Simulation summary

Si(CH3)2(OC(CH3)(CHC(CH3)(O))) adsorbed on Ni(111) by rev-vdW-DF2 → Si–C bond length in the adsorbate 1.89 Å
Ru(0001)-adsorbed Si(CH3)2(N(C(CH3)(NCH3))(CH3)) by rev-vdW-DF2 → Si–C bond length in the adsorbate 1.90 Å